Simulation summary

CsAgI<sub>2</sub> (cesium silver iodide) (space group No. 63) | r2SCAN+rVV10 | heat of formation -1.03 eV atom⁻¹
La3Ir2Cu (space group Pnma) | DFT-r2SCAN | heat of formation -0.62 eV atom⁻¹
CsGaO<sub>6</sub>RhRu (space group No. 20) | r2SCAN+rVV10 | heat of formation -1.45 eV atom⁻¹
Mg3RhW4O16 (space group P-1) | r2SCAN+U | heat of formation -2.35 eV atom⁻¹
Rb<sub>4</sub>Bi<sub>2</sub>Hf<sub>2</sub>O<sub>9</sub> (rubidium bismuth hafnium oxide) (space group No. 166) | DFT-r2SCAN | heat of formation -2.30 eV atom⁻¹
CsY3Te4 (space group R-3m) | DFT-PBEsol | heat of formation -1.39 eV atom⁻¹
SrPdF<sub>6</sub> (strontium palladium fluoride) (space group No. 148) | r2SCAN+rVV10 | heat of formation -2.56 eV atom⁻¹
CuCdGaS3 (space group Cm) | DFT-r2SCAN | heat of formation -0.72 eV atom⁻¹
Ti<sub>9</sub>N<sub>11</sub> (titanium nitride) (space group No. 123) | DFT-r2SCAN | heat of formation -1.71 eV atom⁻¹
CN<sub>3</sub>Ti<sub>5</sub> (space group No. 166) | DFT-r2SCAN | heat of formation -1.54 eV atom⁻¹
strontium manganate(VI) (space group No. 14) | DFT-r2SCAN | heat of formation -2.18 eV atom⁻¹
ZnMoO4 (space group P2/c) | r2SCAN+rVV10 | heat of formation -2.03 eV atom⁻¹; vs measured: ZnMoO4 (P-1): formation enthalpy = -1139.7 kJ/mol, or -1.9687 eV/atom
LiPtSc<sub>6</sub>I<sub>12</sub> (lithium platinum scandium iodide) (space group No. 148) | r2SCAN+rVV10 | heat of formation -1.37 eV atom⁻¹
wurtzite aluminum arsenide (space group No. 186) | DFT-r2SCAN | heat of formation -0.62 eV atom⁻¹; vs measured: AlAs (cubic, F-43m): formation enthalpy = -116.3 kJ/mol (298 K)
CaMo<sub>2</sub>O<sub>4</sub> (calcium molybdenum oxide) (space group No. 227) | r2SCAN+U | heat of formation -2.35 eV atom⁻¹
S<sub>3</sub>SeSi<sub>8</sub>Zr<sub>12</sub> (space group No. 2) | DFT-r2SCAN | heat of formation -1.21 eV atom⁻¹
RbScTe<sub>2</sub> (rubidium scandium telluride) (space group No. 166) | r2SCAN+rVV10 | heat of formation -1.47 eV atom⁻¹
AlTe<sub>2</sub> (aluminum telluride) (space group No. 164) | rev-vdW-DF2 | heat of formation -0.25 eV atom⁻¹
C<sub>41</sub>Si<sub>39</sub> (space group No. 8) | DFT-HSE06 | heat of formation -0.23 eV atom⁻¹
Lu<sub>5</sub>GaTe<sub>4</sub> (lutetium gallium telluride) (space group No. 87) | DFT-r2SCAN | heat of formation -1.23 eV atom⁻¹
Ba<sub>6</sub>ZnSnO<sub>2</sub> (barium zinc tin oxide) (space group No. 51) | DFT-r2SCAN | heat of formation -1.38 eV atom⁻¹
As<sub>16</sub>Bi<sub>8</sub>O<sub>35</sub> (space group No. 1) | r2SCAN+rVV10 | heat of formation -1.32 eV atom⁻¹
ScMgTi<sub>2</sub>Al<sub>3</sub> intermetallic (space group No. 187) | DFT-r2SCAN | heat of formation -0.26 eV atom⁻¹
NaUVO6 (space group P21/c) | DFT-r2SCAN | heat of formation -2.85 eV atom⁻¹